Crystal, Space group, Functional, Directional harmonic mean hole mass ⟨1/mh*⟩⁻¹ [m0]
monoclinic MoWS₄, "Cm, no. 8", r²SCAN+D3(BJ), 0.681